Computed values

r²SCAN+rVV10 gives an unsupported 8-cation-layer (111) slab cleaved from ferroelectric o-ZrO2 (Pca21) (polar axis ∥ c, H2O adsorbed on both sides (4 per side per 46 Å² cell), the positive side losing 1 H⁺ per cell to the negative side) (remark: not checked against measurements) an E_surf (mean of both faces, relative to the crystal and free H2O at 0 K) of -0.32 J m-2, an energy with respect to the bulk monoclinic (P21/c) phase and isolated H2O at 0 K of -22.2 meV per cation, an energy of the parent bulk crystal relative to the bulk monoclinic (P21/c) phase of 34.8 meV per cation and a cumulative H2O adsorption energy per cell on the initially bare film (negative if energetically favoured) of -11.424 eV. PBEsol on r²SCAN+rVV10 geometries gives a free-standing (111) slab of monoclinic (P21/c) HfO2 with 2 cation layers (clean surface) (remark: not checked against measurements) an E_surf (mean of both faces) of 1.37 J m-2, an energy measured from that of the bulk P21/c monoclinic structure of 1039.5 meV per cation and an abs(E_vac(top face) − E_vac(bottom face)) of 0.00 eV. r²SCAN+rVV10 gives a vacuum-separated Hf0.5Zr0.5O2 (010) slab containing 6 cation planes and constructed from the antipolar orthorhombic structure (space group Pbca) (indexing cell: 10.0 × 5.2 × 5.1 Å, cation order: alternating Hf/Zr planes, biaxial strain: -3%, adsorbates: none) (remark: not checked against measurements) an E_surf (mean of both faces, relative to the equally strained crystal) of 2.21 J m-2, a total energy minus that of the strain-free bulk P21/c structure of 645.9 meV per cation, a bulk energy change from the unstrained monoclinic (P21/c) phase to the parent crystal at the slab's strain of 96.5 meV per cation and an abs(E_vac(top face) − E_vac(bottom face)) of 0.02 eV.